First-principles data

In5PAs4 in I-4; DFT (LDA); mean atomic volume: 26.9 Å^3/atom
Co4B3 in C2/c; PET-OMat-S (machine-learned potential); isotropic shear modulus μ (Hill approximation): 95.97 GPa; Hill-averaged Young's modulus: 256.4 GPa; Poisson's ratio from the Hill-averaged bulk and shear moduli: 0.336; longitudinal wave velocity of the polycrystalline aggregate: 7.104 km s⁻¹; transverse elastic wave velocity in the polycrystal: 3.532 km s⁻¹; Debye temperature derived from elastic moduli: 583.6 K
Ag3Cu3Bi2 in Pmm2; vdW-DF-cx; density of states within about 0.2 eV of the Fermi energy: 0.380 states/eV per atom
bcc Fe, +3% biaxial strain in the (111) plane; DFT (LDA); density of states within about 0.2 eV of the Fermi energy: 0.881 states/eV per atom; average Fermi velocity: 4.136 10⁵ m/s; spin polarization around the Fermi energy: 35.08 %; largest atomic spin magnetic moment: 2.275 μB; E_strained − E_unstrained: 24.62 meV atom⁻¹; average in-plane stress (σxx + σyy)/2 (tensile > 0): 12.28 GPa; vs observed: unstrained Fe (bcc, Im-3m): ordered moment = 2.2 μB (for Fe, 0 K, neutron diffraction)
BaZrPb2O7 in Imma; SevenNet-l3i5+D3(BJ) (machine-learned potential); mean atomic volume: 14.8 Å^3/atom
TaVS5 in I4mm, at 2 GPa; DFT-PBE; unit-cell edge length a: 6.308 Å; c: 10.84 Å; calculated density: 3.020 g/cc; avg. NN distance rNN: 2.214 Å; shortest V–neighbor distance in the first coordination shell: 2.156 Å; longest V–neighbour distance in the first coordination sphere: 2.236 Å
Na2SnPbI6 in P4/mmm, at 3 GPa; DFT-PBEsol; volumetric strain: -12.25 %
Nd2CuO4 in I4/mmm; r2SCAN+rVV10 (remark: doubtful: it includes the strain energy of another functional's geometry); formation energy per atom: -2.89 eV per atom
Li2HgSiTe4 in I-42m; DFT-PBEsol (remark: doubtful); hole effective mass (harmonic mean over directions): 0.306 m_0
CsCl-type TaW; DFT-PBEsol; C44: 80.86 GPa; Poisson's ratio from the Hill-averaged bulk and shear moduli: 0.350; longitudinal wave velocity of the polycrystalline aggregate: 4.549 km s⁻¹; transverse elastic wave velocity in the polycrystal: 2.186 km s⁻¹; Debye temperature derived from elastic moduli: 287.1 K
BaZrS3 in Pnma, on the lattice of BaZrSe3; PET-OMAD-S (machine-learned potential); incompressibility: 30 GPa
Co2Cu in I4/mmm; MACE-MPA-0 (machine-learned potential) (remark: without LO-TO splitting); highest-frequency Γ mode without LO–TO splitting: 222 cm⁻¹
NbCo2Al in P4/mmm; DFT-PBEsol; unit-cell edge length a: 2.766 Å; c: 6.495 Å; calculated density: 7.943 g/cc; avg. NN distance rNN: 2.496 Å
TiPtZn2 in Fm-3m; PW91; average Fermi velocity: 2.106 10⁵ m/s
Zn2Al3InSe8 in C2; DFT-PBE; electron band mass: 0.17 m_0
CaSrO4 in I422, +1.5% uniaxial strain along [001]; CHGNet 0.3.0 (machine-learned potential) (remark: without LO-TO splitting); highest-frequency Γ mode without LO–TO splitting: 818 cm⁻¹